Compound  Symmetry  Case  Functional  Remark  Surface energy [J/m²]
MgSc2Co  P4/mmm  (110) surface, 8.8 Å film  HSE06 hybrid DFT  doubtful: it includes the strain energy of another functional's geometry  1.38
LaZn₃Si(100) surface  No. 107  thickness t = 4.2 Å  vdW-DF2  doubtful: it includes the strain energy of another functional's geometry  1.06
iron monoaluminide(001) surface  No. 74  thickness t = 4.1 Å  HSE06 hybrid DFT  doubtful: it includes the strain energy of another functional's geometry  1.30
La₂AsSe(110) surface  No. 123  thickness t = 6.1 Å  optB88-vdW  doubtful: it includes the strain energy of another functional's geometry  0.74